| Formula | Space group | Theory | Mean bond length at the Mo site for 6-fold coordination [Å] | Mean bond length at the Nb site for 6-fold coordination [Å] |
|---|---|---|---|---|
| Fe4Mo3NbTi4 | P2/m | r2SCAN | 2.492 | 2.509 |